Computed values

r2SCAN run on PbCO2Cl in C2/m, No. 12, -2% (010) biaxial strain finished: static dielectric constant ε0 = 27.4
PBEsol run on RbAlBrCl5 in P1, No. 1 (remark: doubtful) finished: me* = 2.95 m_e
r2SCAN run on aluminum nitride in Fm-3m, No. 225, -1% (111) biaxial strain finished: strain-induced change in total energy = 4.248 meV per atom, average of the two in-plane principal stresses (tension taken as positive) = -8.099 GPa
PET-OMAD-S (machine-learned potential) run on K2AuBr2Cl2 in Cmmm, No. 65, (001) biaxial strain, ε∥ = -1.5%, ε⊥ = 0 (remark: without LO-TO splitting) finished: top zone-centre optical mode = 280 1/cm
PBEsol run on In3Al2P3N2 in R3m, No. 160 finished: c44 = 30.80 GPa, Poisson's ratio νH in the Hill approximation = 0.361, empirical-model Hv = 4.108 GPa, polycrystalline longitudinal sound velocity = 5.259 km/s, aggregate shear-wave velocity VS = 2.451 km/s, Debye temperature from elastic constants = 307.7 K
PBEsol run on MgY2O4 in Cmce, No. 64 finished: lowest ω_opt(Γ) (< 0 if imaginary) = -131.2 1/cm, mean high-frequency relative permittivity = 4.389, polarization-averaged long-wavelength refractive index = 2.095
r2SCAN run on MgHg7SSe7 in P3m1, No. 156 finished: formation energy = -0.39 eV/atom
PET-MAD-S 1.6 (machine-learned potential) run on AgCuAl6 in P4/mmm, No. 123 finished: formation energy = -0.02 eV/atom
GAM run on Ba2Sr4Ni2SO7 in P-1, No. 2 finished: net magnetization = 0.25 μ_B/atom
PBEsol run on KErPo2 in P63/mmc, No. 194 finished: formation energy = -1.07 eV/atom
LDA run on SnGeSeTe in Pm, No. 6 finished: cell volume per atom = 26.8 A^3/atom
PBEsol run on V2NiSi2 in P4/mbm, No. 127 finished: ρ(300 K) = 61.5 μΩ-cm